crystal  symmetry  functional  result
BaPtF6  R-3  HSE06 hybrid DFT  calculated least direct gap 4.95 eV; calculated band gap with spin-orbit coupling 4.65 eV; calculated least direct gap with spin-orbit coupling 4.75 eV
Ti3NiBi  P2_1/m  r2SCAN meta-GGA  electrons per atom (filled shells, Ti 3d) 3.0; band centre from the Fermi level (filled shells, Ti 3d) -1.66 eV; electrons per atom (filled shells, Ni 3d) 8.8; band centre from the Fermi level (filled shells, Ni 3d) -2.68 eV; electrons per atom (filled shells, Bi 6s) 1.7; band centre from the Fermi level (filled shells, Bi 6s) -11.78 eV